DFT results

Q: What does PET-MAD-S 1.6 (machine-learned potential) give for Rb₂ZnBr₄ (I4/mmm, tetragonal) (remark: without LO-TO splitting)?
A: The highest phonon wavenumber at q = 0 (without LO–TO splitting) is 157 cm^-1.

Task: estimate the DFT (PBEsol) result for HfGe₄SiN₈ (R3m, rhombohedral) (remark: without LO-TO splitting).
Answer: highest phonon wavenumber at q = 0 (without LO–TO splitting) 868 cm^-1